Calculated properties

| Crystal | Symmetry | Functional | Mean Bader basin volume (V) [Å³] | Mean Bader basin volume (Mn) [Å³] | Mean Bader basin volume (Ir) [Å³] | Mean Bader basin volume (Al) [Å³] |
|---|---|---|---|---|---|---|
| VMnIrAl | F-43m | DFT (r2SCAN) | 9.0 | 13.1 | 24.1 | 4.7 |